Simulation summary

InP, substitutional C on the P site next to a P vacancy, q = 0 | r2SCAN | Bader charge of one In atom 1.6 Å from the defect center: 0.82 e | Bader charge of one In atom 3.0 Å from the defect center: 0.90 e | In QTAIM charge (single atom, 3.1 Å from the defect centre, lower-valued of 2 site types there): 0.56 e | In QTAIM charge (single atom, 3.1 Å from the defect centre, higher-valued of 2 site types there): 0.90 e | Bader charge of one P atom 3.4 Å from the defect center: -0.82 e | Bader charge of one In atom 3.5 Å from the defect center: 0.72 e